Computed values

Calculations on the point defect Te$_\text{As}$ in Fr$_3$Cu$_3$As$_2$ (R$\bar{3}$m) (site fraction 1/8) with r2SCAN+D3(BJ)-ATM (remark: doubtful) yield a ΔE$_{sub}$ of 0.32 eV.
With r²SCAN, we obtain for the point defect Sb$_\text{Se}$ (site 1 of 6) in TaWSSe$_3$ (Cm) (site fraction 1/12) (remark: doubtful: it includes the strain energy of another functional's geometry) a ΔE$_{sub}$ of 2.12 eV.
With SevenNet-0 (machine-learned potential), we obtain for the point defect F$_\text{O}$ in LaIrSbO$_6$ (P312) (site fraction 1/18) a ΔE$_{sub}$ of -0.69 eV.
With PET-MAD-S 1.6 (machine-learned potential), we obtain for the point defect As$_\text{P}$ in Ba$_5$SbP$_2$ (Fmmm) (site fraction 1/8) a ΔE$_{sub}$ of -0.11 eV.
With PET-OMAD-S+D3(BJ) (machine-learned potential), we obtain for the point defect Ag$_\text{Mo}$ in Mo$_3$Te$_4$ (R$\bar{3}$) (site fraction 1/12) a ΔE$_{sub}$ of 1.67 eV.
Calculations on Si substituting for As in Cd2Ge2P3As (C2) (1 in 4) with r²SCAN (remark: doubtful) yield a ΔE$_{sub}$ of 1.48 eV.
Calculations on the point defect Mn$_\text{Ta}$ in tantalum pentoxide (Ta$_2$O$_5$) (Cmmm) (site fraction 1/12) with GGA-PBEsol yield a ΔE$_{sub}$ of 6.37 eV.
With BLYP, we obtain for the point defect Al$_\text{Ge}$ in HgGeSb$_2$ (I$\bar{4}$2d) (site fraction 1/10) (remark: doubtful: it includes the strain energy of another functional's geometry) a ΔE$_{sub}$ of -0.76 eV.
With GGA-PBEsol, we obtain for the point defect Cl$_\text{Se}$ in ScAuSnS$_2$Se (Cmcm) (site fraction 1/6) (remark: doubtful) a ΔE$_{sub}$ of -0.67 eV.
With OFR2, we obtain for the point defect Sn$_\text{Zn}$ (8-fold site) in BaMg$_6$Zn$_4$ (P$\bar{6}$m2) (site fraction 1/12) (remark: doubtful: it includes the strain energy of another functional's geometry) a ΔE$_{sub}$ of -0.59 eV.
Calculations on W substituting for Hf (14-fold site) in Hf2NiCu3Al2 (P3m1) (1 in 8) with r2SCAN+SOC (remark: doubtful: it includes the strain energy of another functional's geometry) yield a ΔE$_{sub}$ of 2.39 eV.
With SCAN+rVV10, we obtain for the point defect Cl$_\text{O}$ (site 2 of 6) in Ca$_4$LaB$_3$O$_{10}$ (Cm) (site fraction 1/20) (remark: doubtful: it includes the strain energy of another functional's geometry) a ΔE$_{sub}$ of 5.09 eV.